## reaction CH2NC* + O* → CHNC* + OH* on the Mo(111) surface
optB88-vdW//rev-vdW-DF2 results
remark: not checked against measurements
reaction energy (each species adsorbed separately): 0.31 eV

## Si(100)-p(2×2) (clean, buckled dimers), Ga atom (bonded to 3 C, and to Si of the surface) of intact adsorbed GaMe3, coverage 0.85 per nm²
r²SCAN+rVV10 results
remark: at best metastable, as a reacted form is lower
shortest bond length Ga-C: 1.98 Å
longest bond length Ga-C: 2.00 Å
bond length Ga-Si (to the surface): 2.65 Å
height above the adsorbate-free surface's top heavy atom: 2.2 Å

## yttrium-doped wurtzite GaN (33.3% of cation sites), (0001) film at -1% biaxial strain, one quasi-random Ga32Y16N48 cell, lowest unconstrained path found for polarization reversal in 48 formula units
r²SCAN+rVV10 results
volume per cation site (at the transition state): 26.56 Å³
c/a ratio (at the transition state): 1.612
computed band gap (at the transition state): 2.1 eV

## amorphous indium gallium zinc oxide with an atomic ratio of In:Ga:Zn = 4:1:1, O atom (bonded to 3 In and 1 Zn; 3.38 Å from the defect) (the higher in shift of 2 such) at interstitial H (charge +1; as a hydroxyl; nearest metals In at 2.3 Å, In at 2.6 Å, Zn at 2.6 Å, In at 2.6 Å and In at 2.8 Å)
DFT (r2SCAN) results
remark: not checked against measurements; a learned potential made the glass; without the cell's charged background, about 0.2 eV higher per unit of positive charge; with the core hole its sign may differ
initial-state O 1s binding-energy shift (relative to its element's mean in the defect-free film): 0.21 eV
initial-state O 1s binding-energy shift (relative to the same atom without the defect): 0.02 eV

## hydroxylated monoclinic ZrO2(-111), with 4.5 bridging OH per nm², carrying the product of O-H* + Ru(EtCp)2 → O-Ru(EtCp)* + EtCpH, reaction Ru(EtCp)* + H2 → RuH(EtCp)* + H* (with that H on an atom that held the fragment), 1.33 nm² cell, gas at 10 Pa
transition-state theory on HSE06-D3(BJ)//r²SCAN+rVV10 results
remark: not checked against measurements; the precursor's own reaction is doubtful
log10 of the rate constant of the reaction from the adsorbed state in s⁻¹ (250 °C): 8.4

## gaseous trifluoroacetylacetone (enol) (Htfac), O atom (bonded to H and C; donating an H bond to O), isolated molecule
HSE06 ΔSCF on r²SCAN+rVV10 geometries results
core-level O 1s binding energy (from the vacuum level, calibrated to one measured line): 539.58 eV
core-level O 1s binding-energy shift (relative to O bonded to 2 H in gaseous H2O): -0.32 eV

## conversion of surface-bound AlH3F and RuF4 into surface-bound RuHF4 and AlH2F on Ru(0001)
harmonic transition-state theory on optB88-vdW//rev-vdW-DF2 results
remark: the same calculation in rev-vdW-DF2 missed its lab check on barriers; only an estimate, as no saddle converged
log10 of the forward rate constant in s⁻¹ (200 °C, per site at unit coverages): -6.3
log10 of the forward rate constant in s⁻¹ (300 °C, per site at unit coverages): -3.0
log10 of the forward rate constant in s⁻¹ (400 °C, per site at unit coverages): -0.8
log10 of the backward rate constant in s⁻¹ (300 °C, per site at unit coverages): 1.2

## SiGe (F-43m) at a substitutional Tl doping level of 3.7×10²⁰ cm⁻³ (Ge-site dopant fraction x = 1.56%), ordered alloy, periodic array of neutral dopants, at the undoped r2SCAN lattice, no spin-orbit coupling
LAK on r²SCAN geometries results
remark: not checked against measurements
energy of the conduction valley at L relative to the band edge (undoped host): 0.451 eV
change on doping in the energy of the conduction valley at L relative to the band edge: -0.006 eV